Calculated properties

At the harmonic transition-state theory on rev-vdW-DF2 level, the reaction CH3CHO* → CH2CHO* + H* on Ru(0001) (remark: this method missed its lab check on barriers) shows a log10 of the forward rate constant in s⁻¹ (200 °C) of 11.9, a log10 of the forward rate constant in s⁻¹ (300 °C) of 12.1, a log10 of the forward rate constant in s⁻¹ (400 °C) of 12.2, a log10 of the backward rate constant in s⁻¹ (300 °C, per site at unit coverages) of 6.9 and a log10 of the reaction probability per collision from the gas (300 °C) of 0.0.
According to harmonic transition-state theory on RPBE//rev-vdW-DF2, the reaction Al(acac)(CH3)2* → Al(acac)(CH3)* + CH3* on Co(0001) (acac: acetylacetonate) (remark: no saddle, as the path falls straight to the products; the reactant is unbound in this method, so this means little) has a log10 of the forward rate constant in s⁻¹ (200 °C) of 11.6, a log10 of the forward rate constant in s⁻¹ (300 °C) of 11.8 and a log10 of the forward rate constant in s⁻¹ (400 °C) of 11.9.
According to harmonic transition-state theory on r2SCAN+rVV10//rev-vdW-DF2, the elementary step CHCHCHCHC* → CHCHCHC* + CH* on NiAl(110) with mixed Al/Ni termination (remark: the same calculation in rev-vdW-DF2 missed its lab check on barriers) has a log10 of the forward rate constant in s⁻¹ (200 °C) of -3.0, a log10 of the forward rate constant in s⁻¹ (300 °C) of -0.3, a log10 of the forward rate constant in s⁻¹ (400 °C) of 1.7 and a log10 of the backward rate constant in s⁻¹ (300 °C, per site at unit coverages) of 3.4.
According to harmonic transition-state theory on optB88-vdW//rev-vdW-DF2, the surface step CH<sub>2</sub>C(N)CHO* + O* → CH<sub>2</sub>C(N)CO* + OH* on the (111) face of copper (remark: the same calculation in rev-vdW-DF2 missed its lab check on barriers) has a log10 of the forward rate constant in s⁻¹ (200 °C, per site at unit coverages) of 0.5, a log10 of the forward rate constant in s⁻¹ (300 °C, per site at unit coverages) of 2.8, a log10 of the forward rate constant in s⁻¹ (400 °C, per site at unit coverages) of 4.5 and a log10 of the backward rate constant in s⁻¹ (300 °C, per site at unit coverages) of 4.8.
At the harmonic transition-state theory on RPBE//rev-vdW-DF2 level, the reaction BH2* → BH* + H* on Rh(211) shows a log10 of the forward rate constant in s⁻¹ (200 °C) of 12.8, a log10 of the forward rate constant in s⁻¹ (300 °C) of 12.9, a log10 of the forward rate constant in s⁻¹ (400 °C) of 12.9 and a log10 of the backward rate constant in s⁻¹ (300 °C, per site at unit coverages) of 9.5.
According to harmonic transition-state theory on r2SCAN+rVV10//rev-vdW-DF2, the reaction H2* → 2 H* on Mo(110) precovered with 2.3 (Cp) per nm² (1.75 nm² cell) (remark: the same calculation in rev-vdW-DF2 missed its lab check on clean surfaces' barriers; an adsorbed state may be short-lived) has a log10 of the forward rate constant in s⁻¹ (200 °C) of 13.0, a log10 of the forward rate constant in s⁻¹ (300 °C) of 13.1 and a log10 of the forward rate constant in s⁻¹ (400 °C) of 13.1.
According to harmonic transition-state theory on optB88-vdW//rev-vdW-DF2, cleavage of fluorine from surface-bound AlCl2F, with AlCl2 and F both staying adsorbed, on Al3Ti(110) terminated by aluminum (remark: the same calculation in rev-vdW-DF2 missed its lab check on barriers) has a log10 of the forward rate constant in s⁻¹ (200 °C) of 6.7, a log10 of the forward rate constant in s⁻¹ (300 °C) of 7.9, a log10 of the forward rate constant in s⁻¹ (400 °C) of 8.7, a log10 of the backward rate constant in s⁻¹ (300 °C, per site at unit coverages) of 11.3 and a log10 of the reaction probability per collision from the gas (300 °C) of 0.0.
At the harmonic transition-state theory on optB88-vdW//rev-vdW-DF2 level, the cleavage of adsorbed SiI<sub>3</sub>N(C(CH<sub>3</sub>)(NCH<sub>3</sub>))(CH<sub>3</sub>) into surface-bound N,N'-dimethylacetamidinate and SiI<sub>3</sub> on the nickel-terminated (100) face of delta-Ni<sub>2</sub>Si (axes chosen so that b < a < c) (Me-amd: N,N'-dimethylacetamidinate) (remark: the same calculation in rev-vdW-DF2 missed its lab check on barriers; a lower, chelated state may have been missed; the path may rise further; only an estimate, as no saddle converged; further bonds break past the saddle) shows a log10 of the forward rate constant in s⁻¹ (200 °C) of 11.3, a log10 of the forward rate constant in s⁻¹ (300 °C) of 11.5 and a log10 of the forward rate constant in s⁻¹ (400 °C) of 11.7.
According to harmonic transition-state theory on RPBE//rev-vdW-DF2, the reaction Mo(N(CH3)2)2(NH)* + H* → Mo(N(CH3)2)(NH)* + HN(CH3)2* on Mo/N-terminated β-Mo2N(001) (remark: the saddle is only one stage's, and another may be higher; DFT didn't follow the whole path) has a log10 of the forward rate constant in s⁻¹ (200 °C, per site at unit coverages) of -3.1, a log10 of the forward rate constant in s⁻¹ (300 °C, per site at unit coverages) of 0.0, a log10 of the forward rate constant in s⁻¹ (400 °C, per site at unit coverages) of 2.1 and a log10 of the backward rate constant in s⁻¹ (300 °C, per site at unit coverages) of -2.2.
At the harmonic transition-state theory on rev-vdW-DF2 level, *CNH<sub>2</sub> → *CNH + *H on the Al/Sc-terminated Al<sub>3</sub>Sc(111) facet (remark: this method missed its lab check on barriers) shows a log10 of the forward rate constant in s⁻¹ (200 °C) of 3.5, a log10 of the forward rate constant in s⁻¹ (300 °C) of 5.2, a log10 of the forward rate constant in s⁻¹ (400 °C) of 6.5 and a log10 of the backward rate constant in s⁻¹ (300 °C, per site at unit coverages) of 3.0.
According to harmonic transition-state theory on rev-vdW-DF2, the reaction SiBr* → Br* + Si* on Si-terminated NbSi2(10-12) (remark: this method missed its lab check on barriers; no saddle, as the path falls straight to the products) has a log10 of the forward rate constant in s⁻¹ (200 °C) of 7.1, a log10 of the forward rate constant in s⁻¹ (300 °C) of 8.0, a log10 of the forward rate constant in s⁻¹ (400 °C) of 8.7 and a log10 of the backward rate constant in s⁻¹ (300 °C, per site at unit coverages) of 6.8.
At the harmonic transition-state theory on rev-vdW-DF2 level, the reaction Hf(NH2)Cl3* + H* → Hf(NH2)Cl2* + HCl* on Hf/N-terminated HfN(100) (remark: this method missed its lab check on barriers; the program warned about an electronic state; freeing the products takes more than this barrier; a much lower path may exist; probably too high; only an estimate, as no saddle converged; a reactant or product has no intact minimum) shows a log10 of the forward rate constant in s⁻¹ (200 °C, per site at unit coverages) of -17.7, a log10 of the forward rate constant in s⁻¹ (300 °C, per site at unit coverages) of -12.0 and a log10 of the forward rate constant in s⁻¹ (400 °C, per site at unit coverages) of -8.0.
According to harmonic transition-state theory on optB88-vdW//rev-vdW-DF2, the surface reaction cyclo[CH<sub>2</sub>CH<sub>2</sub>CH<sub>2</sub>CH<sub>2</sub>CH<sub>2</sub>CH]* → cyclo[CH<sub>2</sub>CH<sub>2</sub>CH<sub>2</sub>CH<sub>2</sub>CHCH]* + H* over the Al-terminated (100) plane of RuAl (remark: the same calculation in rev-vdW-DF2 missed its lab check on barriers) has a log10 of the forward rate constant in s⁻¹ (200 °C) of 2.1, a log10 of the forward rate constant in s⁻¹ (300 °C) of 4.1, a log10 of the forward rate constant in s⁻¹ (400 °C) of 5.5 and a log10 of the backward rate constant in s⁻¹ (300 °C, per site at unit coverages) of 6.9.
According to harmonic transition-state theory on rev-vdW-DF2, the reaction CH3CCH* → CH2CCH* + H* on Si-terminated PtSi(011) (axes b < a < c) (remark: this method missed its lab check on barriers; no saddle, as the path falls straight to the products) has a log10 of the forward rate constant in s⁻¹ (200 °C) of -0.7, a log10 of the forward rate constant in s⁻¹ (300 °C) of 1.8, a log10 of the forward rate constant in s⁻¹ (400 °C) of 3.5, a log10 of the backward rate constant in s⁻¹ (300 °C, per site at unit coverages) of 4.4 and a log10 of the reaction probability per collision from the gas (300 °C) of 0.0.
At the harmonic transition-state theory on RPBE//rev-vdW-DF2 level, the surface step Ir(C<sub>2</sub>H<sub>5</sub>)F<sub>5</sub>* + H* → IrF<sub>5</sub>* + C<sub>2</sub>H<sub>6</sub>* on the (111) face of iridium (remark: the saddle is only one stage's, and another may be higher; DFT didn't follow the whole path; further bonds break past the saddle) shows a log10 of the forward rate constant in s⁻¹ (200 °C, per site at unit coverages) of -1.8, a log10 of the forward rate constant in s⁻¹ (300 °C, per site at unit coverages) of 0.8, a log10 of the forward rate constant in s⁻¹ (400 °C, per site at unit coverages) of 2.5 and a log10 of the backward rate constant in s⁻¹ (300 °C, per site at unit coverages) of 0.2.
According to harmonic transition-state theory on RPBE//rev-vdW-DF2, the reaction CCCHCCF2* → CCCHCCF* + F* on Al-terminated θ-CuAl2(001) has a log10 of the forward rate constant in s⁻¹ (200 °C) of 9.6, a log10 of the forward rate constant in s⁻¹ (300 °C) of 10.1, a log10 of the forward rate constant in s⁻¹ (400 °C) of 10.5 and a log10 of the backward rate constant in s⁻¹ (300 °C, per site at unit coverages) of -10.4.